First-principles data

When AgNiTi$_{4}$ in #123 is calculated with r²SCAN+rVV10, the density of states within about 0.4 eV of the Fermi level is 0.698 states/eV per atom.
When ordered GaP$_{0.6}$As$_{0.4}$(0 1 0) in #8 (5.9 Å thick) is calculated with PBEsol, the ionization potential is 5.2 eV.
We ran r²SCAN+D4+SOC on AcCsTe$_{2}$ in #166 and found that its hole mass (harmonic mean over directions) is 0.479 m_e.
When PdTa$_{3}$(0 1 0) in #65 (11.0 Å thick) is calculated with PBEsol, the work function is 4.6 eV.